Calculated properties

| formula | symmetry | case | functional | remark | result |
|---|---|---|---|---|---|
| Sr2CaRuO6 | P21/c | Ir substituting for Ru, 1 in 4 | hybrid DFT (HSE06) | - | average DOS within approximately ±0.4 eV of the Fermi level 0.018 states/eV per atom; net spin magnetic moment per cell 9 μ_B; maximum spin magnetic moment on a single atom 1.454 μ_B |
| Mg₂YAg | F4̄3m | - | HSEsol+SOC | - | calculated band gap 0.00 eV |
| HfNi₄Al₃ | P4/mmm | substitutional Ga on the Al site (Ga_{Al}) (site 3 of 3), 1 in 12 | DFT (r2SCAN) | - | cell parameter a 4.163 Å; c-axis lattice parameter 5.944 Å; mean dopant–neighbour distance over the 8 closest atoms 2.508 Å; volume change per atom 0.115 % |
| RhTe6I3 | R-3c | Ir substituting for Rh, 1 in 4 | SCAN+rVV10 | doubtful: it includes the strain energy of another functional's geometry | substitutional energy 0.38 eV |
| Co₃RuNi₂Ga₆ | I4mm | - | TM | - | net spin moment 0.06 μB/atom |
| SrPtZn | P6̄m2 | substitutional Hg on the Zn site (Hg_{Zn}), 1 in 8 | hybrid DFT (HSE06) | - | substitutional energy 0.26 eV |
| NaAgGa₂Se₄ | I4̄ | - | WC | doubtful: it includes the strain energy of another functional's geometry | enthalpy of mixing ΔH_mix from the I4̄2d end members AgGaSe₂ and NaGaSe₂ 19.25 meV per atom |
| UAsS | I4/mmm | (100) facet, 7.6 Å film | DFT (PBEsol) | - | average DOS within approximately ±0.2 eV of the Fermi level 1.954 states/eV per atom; spin polarization ratio near the Fermi energy 86.07 %; maximum spin magnetic moment on a single atom 1.710 μ_B |
| CsFeGaF₆ | P312 | (112̄0) facet, 5.4 Å film | HISS | - | net spin moment 0.44 μB/atom |
| MgZrRh | Pnma | (001) facet, 16.3 Å film | r²SCAN-L | doubtful: it includes the strain energy of another functional's geometry | surface energy 1.81 J/m² |
| Ca2PtPd3Al4 | P-4m2 | neutral C interstitial, 30-atom cell, from the pure elements | optPBE-vdW | doubtful: it includes the strain energy of another functional's geometry | formation energy 2.03 eV |
| YAuO₂ | P6₃/mmc | neutral O self-interstitial (Oᵢ), 32-atom cell | DFT (PBEsol) | - | calculated width of the largest electronic gap close to E_F 0.880 eV |
| PbS₂ | Pnnm | (001) facet, 10.9 Å film | WC | - | calculated band gap 0.35 eV |
| Ti₄CuZn | - | (110) surface slab, about 10 Å thick, with Ag for the outermost Cu | DFT (r2SCAN) | - | net spin moment 0.36 μB/atom |
| Nb₄Rh | R3̄m | neutral C interstitial (Cᵢ), 35-atom cell, Nb-rich | hybrid DFT (HSE06) | doubtful: it includes the strain energy of another functional's geometry | formation energy -0.22 eV |
| PbCdOCl₂ | P2₁/c | - | SevenNet-0 (machine-learned potential) | - | G_VRH 9.97 GPa; VRH Young's modulus 25.93 GPa; Poisson's ratio (Voigt–Reuss–Hill average) 0.300; v_L (polycrystal) 2.507 km s⁻¹; polycrystalline shear wave velocity 1.339 km s⁻¹; Debye temperature from elastic wave velocities 153.8 K |